First-principles data

[r2SCAN+rVV10] C9H18Cu2N7 (space group P-1): effective mass of holes in a direction inclined at 19° to [10−1] = 7.4 mₑ, hole mass 15° off the (010) normal = 15 mₑ, effective mass of holes in a direction inclined at 17° to [101] = 47 mₑ
[r²SCAN] Ra2ScAmO6 (space group Fm-3m): magnitude of the Am spin magnetic moment with spin-orbit coupling = 3.77 μ_B
[r²SCAN] La2Rh2Zn15 (space group R-3m): mean Bader basin volume V_Bader of La = 22.0 Å³, mean Bader basin volume V_Bader of Rh = 18.5 Å³, mean Bader basin volume V_Bader of Zn = 15.1 Å³
[r²SCAN] ordered Cu3Ga0.75Al0.25 (space group P4/mmm): Cu-3d N(E_F) per eV per Cu atom = 0.094, Ga-4s N(E_F) per eV per Ga atom = 0.068, Ga-4p N(E_F) per eV per Ga atom = 0.47, Al-3p N(E_F) per eV per Al atom = 0.45
[r²SCAN] NaGaCl2F2 (space group Cmcm): Ga–F nearest-neighbor distance = 1.80 angstrom, Ga–Cl nearest-neighbor distance = 2.16 angstrom, Na–F nearest-neighbor distance = 2.31 angstrom
[r2SCAN+rVV10] C9H18Cl2N6OS (space group P-1): mean Bader basin volume V_Bader of C = 8.4 Å³, mean Bader basin volume V_Bader of H = 4.4 Å³, mean Bader basin volume V_Bader of O = 19.4 Å³, mean Bader basin volume V_Bader of N = 14.4 Å³, mean Bader basin volume V_Bader of S = 26.2 Å³, mean Bader basin volume V_Bader of Cl = 34.5 Å³
[r²SCAN] Mg2HfTaN4 (space group P2/m): Re(ε) at 633 nm = 2.5, ε″(633 nm) = 0.40
[r²SCAN] Ta4VRu3 (space group Pmmm): elastic tensor component C11 = 386 GPa, elastic tensor component C12 = 196 GPa, elastic tensor component C13 = 180 GPa, elastic tensor component C22 = 382 GPa, elastic tensor component C23 = 205 GPa, elastic tensor component C33 = 391 GPa